Computed values

[DFT-PBE] Al10Ni3Rh2 [P4/mmm], +3% (001) biaxial strain: V/N = 17 Å³/atom
[DFT-r2SCAN] CdPbS2 [P4/mmm], at 1.5 GPa: lattice parameter along the a axis = 4.025 Å, unit cell dimension c = 5.687 Å, D_calc = 6.915 g/cm^3, ⟨d_NN⟩ = 2.843 Å